{"compound": "cubic diamond (C)", "system": "substitutional arsenic dopant adjacent to a hydrogen interstitial defect, charge 0, C3v symmetry, atom: the defect's H, with 1 As and 3 C as neighbours", "method": "r2SCAN", "single-atom (Einstein) wavenumber (stiffest axis, with all other atoms held) [cm-1]": 2798, "single-atom (Einstein) wavenumber (middle axis, with all other atoms held) [cm-1]": 1841, "single-atom (Einstein) wavenumber (softest axis, with all other atoms held) [cm-1]": 1830}
{"compound": "4H-SiC", "space_group": "P63mc", "system": "O on C's site next to O on C's site, 4H polytype, charge +2, C1 symmetry, atom: the defect's O with the shorter distance to its nearest Si, with 3 Si as neighbours", "method": "PBEsol at r²SCAN's lattice", "single-atom (Einstein) wavenumber (stiffest axis, with all other atoms held) [cm-1]": 566}
{"compound": "InGaZnO4", "space_group": "P2/m", "system": "interstitial N, Ga and Zn ordered in rows, charge 0, C1 but nearly Cs symmetry, atom: the defect's N, with 1 O, 1 Ga and 1 In as neighbours", "method": "r2SCAN", "single-atom (Einstein) wavenumber (stiffest axis, with all other atoms held) [cm-1]": 875, "single-atom (Einstein) wavenumber (middle axis, with all other atoms held) [cm-1]": 706, "single-atom (Einstein) wavenumber (softest axis, with all other atoms held) [cm-1]": 275}
{"compound": "diamond cubic Si", "system": "substitutional nitrogen dopant adjacent to a lattice vacancy, charge +1, C3v symmetry, atom: the defect's N, with 3 Si as neighbours", "method": "r2SCAN", "single-atom (Einstein) wavenumber (stiffest axis, with all other atoms held) [cm-1]": 609, "single-atom (Einstein) wavenumber (middle axis, with all other atoms held) [cm-1]": 608, "single-atom (Einstein) wavenumber (softest axis, with all other atoms held) [cm-1]": 340}
{"compound": "monoclinic ZrO2", "system": "nitrogen dopant on an oxygen site adjacent to a hydrogen interstitial defect, charge +2, at a 3-fold site of O, C1 symmetry, atom: the defect's H, with 1 N as neighbours", "method": "r2SCAN", "single-atom (Einstein) wavenumber (stiffest axis, with all other atoms held) [cm-1]": 3280, "single-atom (Einstein) wavenumber (middle axis, with all other atoms held) [cm-1]": 1405, "single-atom (Einstein) wavenumber (softest axis, with all other atoms held) [cm-1]": 764}
{"compound": "monoclinic HfO2", "space_group": "P21/c", "system": "Ti on Hf's site next to interstitial N, charge -1, at a 3-fold site of O, C1 symmetry, atom: the defect's N, with 1 O, 1 Ti and 2 Hf as neighbours", "method": "r2SCAN", "remark": "the structure may be metastable in r2SCAN", "single-atom (Einstein) wavenumber (stiffest axis, with all other atoms held) [cm-1]": 766, "single-atom (Einstein) wavenumber (middle axis, with all other atoms held) [cm-1]": 560, "single-atom (Einstein) wavenumber (softest axis, with all other atoms held) [cm-1]": 438}
{"compound": "diamond-cubic Ge", "system": "oxygen interstitial defect, at the measured lattice, charge 0, C1 but nearly C2 symmetry, atom: the defect's O, with 2 Ge as neighbours", "method": "r2SCAN", "single-atom (Einstein) wavenumber (stiffest axis, with all other atoms held) [cm-1]": 814, "single-atom (Einstein) wavenumber (middle axis, with all other atoms held) [cm-1]": 341, "single-atom (Einstein) wavenumber (softest axis, with all other atoms held) [cm-1]": 103}
{"compound": "beta-Si3N4", "system": "antisite silicon on the nitrogen sublattice, charge +1, C3 symmetry, atom: the defect's Si, with 1 N and 3 Si as neighbours", "method": "HSE06 at r²SCAN's lattice", "single-atom (Einstein) wavenumber (stiffest axis, with all other atoms held) [cm-1]": 555}
{"compound": "ZrSiO4", "space_group": "I41/amd", "system": "fluorine dopant on an oxygen site adjacent to a hydrogen interstitial defect, charge -1, C1 symmetry, atom: the defect's F, with 1 Si, 1 H, 2 Zr and 1 O as neighbours", "method": "r2SCAN", "remark": "a nearby empty level may soften the modes too much", "single-atom (Einstein) wavenumber (stiffest axis, with all other atoms held) [cm-1]": 409, "single-atom (Einstein) wavenumber (middle axis, with all other atoms held) [cm-1]": 345, "single-atom (Einstein) wavenumber (softest axis, with all other atoms held) [cm-1]": 294}
{"compound": "α-quartz SiO2", "system": "fluorine dopant on an oxygen site adjacent to a zirconium dopant on a silicon site, charge +1, C1 symmetry, atom: the defect's F, with 1 Si as neighbours", "method": "r2SCAN", "single-atom (Einstein) wavenumber (stiffest axis, with all other atoms held) [cm-1]": 711, "single-atom (Einstein) wavenumber (middle axis, with all other atoms held) [cm-1]": 228, "single-atom (Einstein) wavenumber (softest axis, with all other atoms held) [cm-1]": 219}
{"compound": "Si2N2O", "space_group": "Cmc21", "system": "F on O's site, charge -1, C1 symmetry, atom: the defect's F, with 1 Si as neighbours", "method": "r2SCAN", "single-atom (Einstein) wavenumber (stiffest axis, with all other atoms held) [cm-1]": 459, "single-atom (Einstein) wavenumber (middle axis, with all other atoms held) [cm-1]": 281, "single-atom (Einstein) wavenumber (softest axis, with all other atoms held) [cm-1]": 208}
{"compound": "HfZrO4", "space_group": "Pc", "system": "carbon dopant on an oxygen site adjacent to a hydrogen interstitial defect, polar orthorhombic phase, Hf and Zr in alternate (001) planes, charge +1, at a 3-fold site of O, C1 symmetry, atom: the defect's H, with 1 C and 1 Hf as neighbours", "method": "r2SCAN", "remark": "the structure may be metastable in r2SCAN", "single-atom (Einstein) wavenumber (stiffest axis, with all other atoms held) [cm-1]": 2946, "single-atom (Einstein) wavenumber (middle axis, with all other atoms held) [cm-1]": 1192, "single-atom (Einstein) wavenumber (softest axis, with all other atoms held) [cm-1]": 828}
{"compound": "wurtzite ZnO", "system": "phosphorus dopant on a zinc site, charge +3, C3v symmetry, atom: the defect's P, with 4 O as neighbours", "method": "r2SCAN", "remark": "further local modes may be missing", "single-atom (Einstein) wavenumber (stiffest axis, with all other atoms held) [cm-1]": 693, "single-atom (Einstein) wavenumber (middle axis, with all other atoms held) [cm-1]": 691, "single-atom (Einstein) wavenumber (softest axis, with all other atoms held) [cm-1]": 675}
{"compound": "β-Ga2O3", "space_group": "C2/m", "system": "beryllium dopant on a gallium site adjacent to a carbon dopant on an oxygen site, charge +3, at a 6-fold site of Ga and a 4-fold site of O, C1 but nearly Cs symmetry, atom: the defect's C, with 2 O and 1 Ga as neighbours", "method": "r2SCAN", "single-atom (Einstein) wavenumber (stiffest axis, with all other atoms held) [cm-1]": 1131, "single-atom (Einstein) wavenumber (middle axis, with all other atoms held) [cm-1]": 1020, "single-atom (Einstein) wavenumber (softest axis, with all other atoms held) [cm-1]": 520}
{"compound": "zinc-blende SiGe", "system": "hydrogen interstitial defect adjacent to an oxygen interstitial defect, an ordered alloy, charge +1, C1 symmetry, atom: the defect's H, with 1 O as neighbours", "method": "r2SCAN", "remark": "further local modes may be missing", "single-atom (Einstein) wavenumber (stiffest axis, with all other atoms held) [cm-1]": 3314, "single-atom (Einstein) wavenumber (middle axis, with all other atoms held) [cm-1]": 1105, "single-atom (Einstein) wavenumber (softest axis, with all other atoms held) [cm-1]": 349}
{"compound": "wurtzite GaN", "system": "silicon dopant on a gallium site adjacent to interstitial nitrogen, charge 0, Cs symmetry, atom: the defect's Si, with 4 N as neighbours", "method": "r2SCAN", "single-atom (Einstein) wavenumber (stiffest axis, with all other atoms held) [cm-1]": 653, "single-atom (Einstein) wavenumber (middle axis, with all other atoms held) [cm-1]": 545, "single-atom (Einstein) wavenumber (softest axis, with all other atoms held) [cm-1]": 509}
{"compound": "cubic GaAs", "system": "boron dopant on an arsenic site, charge 0, C3v symmetry, atom: the defect's B, with 3 Ga as neighbours", "method": "r2SCAN", "single-atom (Einstein) wavenumber (stiffest axis, with all other atoms held) [cm-1]": 589, "single-atom (Einstein) wavenumber (middle axis, with all other atoms held) [cm-1]": 588, "single-atom (Einstein) wavenumber (softest axis, with all other atoms held) [cm-1]": 313}
{"compound": "2H-WSe2", "space_group": "P63/mmc", "system": "P on Se's site next to interstitial H, 2H polytype, at the measured lattice, charge 0, C3v symmetry, atom: the defect's P, with 1 H and 3 W as neighbours", "method": "r2SCAN", "single-atom (Einstein) wavenumber (stiffest axis, with all other atoms held) [cm-1]": 575, "single-atom (Einstein) wavenumber (middle axis, with all other atoms held) [cm-1]": 382, "single-atom (Einstein) wavenumber (softest axis, with all other atoms held) [cm-1]": 380}
{"compound": "wurtzite AlN", "system": "carbon dopant on a nitrogen site adjacent to a hydrogen interstitial defect, charge 0, Cs symmetry, atom: the defect's C, with 1 H and 4 Al as neighbours", "method": "r2SCAN", "single-atom (Einstein) wavenumber (stiffest axis, with all other atoms held) [cm-1]": 1066, "single-atom (Einstein) wavenumber (middle axis, with all other atoms held) [cm-1]": 656, "single-atom (Einstein) wavenumber (softest axis, with all other atoms held) [cm-1]": 623}